Simulation summary

A (11-20)-oriented surface of hexagonal CaZnOS (space group P63mc, No. 186) (9.3 Å thin film) was studied in DFT (PBEsol), where its E_surf equals 0.79 J m⁻².
A (110)-oriented surface of orthorhombic Pd2Bi (space group Cmc21, No. 36) (10.1 Å thin film) was studied in HSE03, where its work function φ equals 4.32 eV.
A neutral vacancy on the Ag sublattice (V_Ag) (site 3 of 4) in triclinic Ag4Al3 (space group P1, No. 1) (28 atoms per supercell) was studied in hybrid DFT (HSE06), where its DOS within ~0.4 eV of E_F equals 0.259 states/eV per atom.
Within DFT (LDA), a neutral P-on-As antisite (P_As) in triclinic Y6As2PTe3 (space group P-1, No. 2) (36-atom supercell, referenced to the pure elements) (remark: doubtful: it includes the strain energy of another functional's geometry) is found to have a ΔE_f of -0.13 eV.
A neutral vacancy on the Te sublattice (V_Te) in tetragonal TiTe (space group P4/nmm, No. 129) (32 atoms per supercell) was studied in BEEF-vdW, where its DOS within ~0.4 eV of E_F equals 0.798 states/eV per atom.
A neutral vacancy on the S sublattice (V_S) in rhombohedral AlSnS2 (space group R-3m, No. 166) (28 atoms per supercell) was studied in HSE03, where its DOS within ~0.4 eV of E_F equals 0.115 states/eV per atom.
Within hybrid DFT (HSE06), Sn incorporated on the Mg sublattice (Sn_Mg) in rhombohedral MgLa2GeO6 (space group R-3, No. 148) (1-in-4 replacement) is found to have a theoretical widest band gap in the vicinity of the Fermi level of 2.986 eV and a theoretical ε(lowest unoccupied) − ε(highest occupied) of 2.635 eV.
Within DFT (PBEsol), Zr8C4N (space group R-3m) is found to have a volume per atom of 15.4 Å^3/atom.
A (100)-oriented surface of tetragonal WPtNi (space group I4mm, No. 107) (5.4 Å thin film) was studied in vdW-DF-cx, where its work function φ equals 4.68 eV.
In incorporated on the Zn sublattice (In_Zn) (3-fold site) in rhombohedral MgZn2WO6 (space group R3, No. 146) (1-in-8 replacement) was studied in AM05 (remark: doubtful: it includes the strain energy of another functional's geometry), where its substitution energy equals 1.20 eV.
Br substituting for S (5-fold site) in Sc3S4 (space group P-1) (1 in 16) was studied in hybrid DFT (HSE06), where its DOS within ~0.4 eV of E_F equals 0.287 states/eV per atom.
A (100)-oriented surface of tetragonal V2RhGa (space group I4/mmm, No. 139) (10.3 Å thin film) was studied in DFT (r2SCAN), where its DOS within ~0.2 eV of E_F equals 0.900 states/eV per atom.
Within optB88-vdW, a (100)-oriented surface of tetragonal TiNb3C2N2 (space group I4/mmm, No. 139) (4.4 Å thin film) is found to have a work function φ of 3.12 eV.
Within MGGAC, a (001)-oriented surface of orthorhombic NbWB (space group Cmcm, No. 63) (6.3 Å thin film) is found to have a work function φ of 3.80 eV.
Within r2SCAN+rVV10, a neutral vacancy on the vanadium sublattice (v_V) (site 2 of 5) in orthorhombic V12MnAl3 (space group Pmmm, No. 47) (32 atoms per supercell) is found to have a DOS within ~0.4 eV of E_F of 1.018 states/eV per atom.
rhombohedral Mg3ZnC4N8 (space group R-3m, No. 166) was studied in RPA@r2SCAN, where its alloy formation enthalpy from the R-3m parent compounds MgCN2 and ZnCN2 equals 3.472 meV per atom.
Within optB86b-vdW, rhombohedral InSbTe2 (space group R-3m, No. 166) (remark: doubtful: it includes the strain energy of another functional's geometry) is found to have a formation energy per atom of -0.18 eV per atom.
A (010) thin film of AcLaS4 (~8 Å thick, indexed on the ordered crystal's axes) was studied in SOGGA, where its electron affinity χ equals 2.85 eV.
Sr3CaAg4 (space group P4/mmm) was studied in hybrid DFT (HSE06), where its DOS within ~0.4 eV of E_F equals 0.621 states/eV per atom.
monoclinic ordered Ta0.5Nb0.5As2 (space group P2/m, No. 10) was studied in revTPSS, where its theoretical E_g equals 0.00 eV.
Within HSEsol, a (110)-oriented surface of tetragonal ordered Ba0.25Ca0.75Se (space group P4/mmm, No. 123) (12.2 Å thin film) is found to have an E_vac − E_VBM of 4.95 eV.
Within DFT (PBEsol), Pu4Bi3Sb (space group Pm-3m) is found to have a D_calc of 11.63 g/cm3, an avg. NN distance r_NN of 3.134 Å, a unit cell dimension a of 6.267 Å, an average distance between Bi and its 6 nearest neighbours of 3.134 Å and an average distance between Sb and its 6 nearest neighbours of 3.134 Å.
Lu substituting for Gd in RbGd2CuS4 (space group Cmcm) (12.5% Lu) was studied in DD-PBE0, where its theoretical widest band gap in the vicinity of the Fermi level equals 1.666 eV, its theoretical ε(lowest unoccupied) − ε(highest occupied) equals 1.666 eV, its M_tot per cell equals 49 μB and its maximum spin magnetic moment on a single atom equals 6.833 μB.
Within PBEsol+DMFT, a neutral vacancy on the Fe sublattice (V_Fe) (next to 4 Fe, 3 Ga and 1 Ir) in rhombohedral Fe6IrGa (space group R-3m, No. 166) (32 atoms per supercell) is found to have a maximum dynamically screened moment of a d shell in the paramagnetic state of 2.410 μB and a maximum short-time (τ = 0) d-shell moment of 2.697 μB.
As incorporated on the O sublattice (As_O) (site 2 of 3) in zinkosite (ZnSO4) (doped with 3.12% arsenic) was studied in GW (G0W0@r2SCAN), where its theoretical ε(lowest unoccupied) − ε(highest occupied) equals 3.354 eV.
Within DFT (PBEsol), the (101) surface of YGa6 (space group P4/nbm) (11.6 Å film) (remark: doubtful) is found to have a DOS within ~0.2 eV of E_F of 0.307 states/eV per atom.
The (10-11) surface of Sr4In2Ga (space group R-3m) (4.8 Å film) was studied in HSEsol, where its work function φ equals 2.43 eV.
Within DFT (LDA), the (11-20) surface of CsO3Cl (space group R3m) (12.7 Å film) is found to have an electron affinity χ of 1.36 eV.
A neutral Sr vacancy in SrNi2Si2 (space group I4/mmm) (25-atom cell) was studied in DFT (r2SCAN), where its DOS within ~0.4 eV of E_F equals 0.564 states/eV per atom.
The (100) surface of RuPS (space group P21/c) (10.7 Å film) was studied in HISS+SOC, where its electron affinity χ equals 4.70 eV.
Within r2SCAN+rVV10, Fe incorporated on the vanadium sublattice (Fe_V) in cubic V3Te (space group Pm-3n, No. 223) (1-in-24 replacement) is found to have a substitution energy of 1.28 eV.
A (10-10)-oriented surface of trigonal CaAu2AgAl2 (space group P-3m1, No. 164) (7.7 Å thin film) was studied in hybrid DFT (HSE06), where its theoretical E_g equals 0.00 eV.